trigonal TiVMo$_{2}$N$_{4}$ (space group P3m1, trigonal), (11$\bar{2}$0) slab, 5.6 Å thick film by EV93 → theoretical E$_{gap}$ 0.00 eV
trigonal ordered HfSnS$_{1.5}$Se$_{2.5}$ (space group P3m1, trigonal), neutral selenium-on-tin antisite defect (next to 6 Se), 36 atoms per supercell, pure elements as reference by DFT-PBEsol (remark: doubtful: it includes the strain energy of another functional's geometry) → energy of formation 1.05 eV
rhombohedral Rb$_{3}$SbF$_{6}$ (space group R3, rhombohedral), oxygen at the fluorine position (site 1 of 2), 1-in-24 replacement by DFT-r2SCAN → total magnetic moment per cell 1 Bohr magnetons, max. atomic spin moment m$_{s}$ 0.299 Bohr magnetons
hexagonal CaYPt$_{4}$Sn$_{2}$ (space group P$\bar{6}$m2, hexagonal) by HSEsol → average DOS within approximately ±0.4 eV of the Fermi level 0.406 states/eV per atom